When FeAsS (iron sulfarsenide) [P21/c, monoclinic] is calculated with r²SCAN, the ε∞ is 21.1, the ionic dielectric constant is 9.37, the refr. index is 4.59, the n_max − n_min is 0.133, the optical reflectivity at photon energies below Eg is 0.412 and the electronic polarisability is 8.86 Å³ per formula unit.
We ran r²SCAN+rVV10 on HgIn4P4S [R3m, rhombohedral] and found that its minimum mercury–phosphorus bond distance d_min is 2.46 Å, its minimum indium–sulfur bond distance d_min is 2.48 Å and its minimum indium–phosphorus bond distance d_min is 2.54 Å.
When free holes in β-vanadia [P21/m, monoclinic] is calculated with HSE06 + SOC, the maximum power factor divided by relaxation time at 300 K is 14 ×10¹⁰ W/(m K² s), the maximum power factor divided by relaxation time at 600 K is 24 ×10¹⁰ W/(m K² s) and the maximum power factor divided by relaxation time at 900 K is 27 ×10¹⁰ W/(m K² s).
When TiCuSn [P63mc, hexagonal] is calculated with r²SCAN, the mean linear expansion coefficient α at 1000 K is 9.1 ppm/°C.
We ran r²SCAN + SOC on conduction electrons in ZnIn2Se3S [P1, triclinic] and found that its maximum power factor divided by relaxation time at 300 K is 1.6 ×10¹⁰ W/(m K² s), its maximum power factor divided by relaxation time at 600 K is 4.3 ×10¹⁰ W/(m K² s) and its maximum power factor divided by relaxation time at 900 K is 7.7 ×10¹⁰ W/(m K² s).
When holes in Ga2TeS2 [I41md] is calculated with HSE06 + SOC, the thermoelectric power at 300 K and a carrier density of 1e+18 cm⁻³ is 521 μV K⁻¹, the thermoelectric power at 300 K and a carrier density of 1e+19 cm⁻³ is 334 μV K⁻¹, the thermoelectric power at 300 K and a carrier density of 1e+20 cm⁻³ is 204 μV K⁻¹ and the thermoelectric power at 300 K and a carrier density of 1e+21 cm⁻³ is 121 μV K⁻¹.
When CdGeAsP [Cc, monoclinic] is calculated with r²SCAN, the vib. free energy (50 K) is 34 meV atom⁻¹, the vib. free energy (100 K) is 30 meV atom⁻¹, the vib. free energy (200 K) is 10 meV atom⁻¹, the vib. free energy (298 K) is -19 meV atom⁻¹, the vib. free energy (600 K) is -152 meV atom⁻¹ and the vib. free energy (1000 K) is -388 meV atom⁻¹.
When WMoSe4 [P-6m2, hexagonal] (at T = 300 K) is calculated with r²SCAN+rVV10, the cubic anharmonicity of the forces at classical thermal amplitudes as a percentage of the harmonic term is 12, the four-phonon scattering as a percentage of all scattering of heat-carrying phonons is 2 and the tunnelling contribution as a percentage of thermal conductivity is 0.00.
When electrons in BaSeO4 [Pnma] is calculated with HSE06 + SOC, the thermoelectric power at 900 K and a carrier density of 1e+18 cm⁻³ is -554 μV K⁻¹, the thermoelectric power at 900 K and a carrier density of 1e+19 cm⁻³ is -357 μV K⁻¹ and the thermoelectric power at 900 K and a carrier density of 1e+20 cm⁻³ is -173 μV K⁻¹.
When ErAgTe2 [P-421m, tetragonal] (at T = 300 K) is calculated with r²SCAN+rVV10, the κL is 1.2 W/mK, the isotopically pure lattice thermal conductivity is 1.2 W/mK, the polycrystalline lattice thermal conductivity (100 nm grain size) is 0.88 W/mK, the phononic thermal diffusivity is 0.87 mm²/s, the CV per unit volume is 1.42 MJ/(m³ K) and the heat-capacity-weighted anharmonic linewidth-to-frequency ratio in percent is 4.8.
We ran r²SCAN on ordoñezite (zinc antimonate) and found that its ε∞ is 4.21, its ionic dielectric constant is 7.50, its refr. index is 2.05, its n_max − n_min is 0.082, its optical reflectivity at photon energies below Eg is 0.119 and its electronic polarisability is 12.6 Å³ per formula unit.
When BiFeSbO6 [P312, trigonal] (at T = 300 K) is calculated with r²SCAN+U (remark: metallic, and in good metals electrons carry most of the heat; the lattice part leaves out scattering by electrons, so may be too high), the phononic part of the thermal conductivity for heat flow along the crystallographic a axis is 5.7 W/mK, the b-direction phonon thermal conductivity kph is 5.7 W/mK and the lattice thermal conductivity along the c axis is 4.3 W/mK.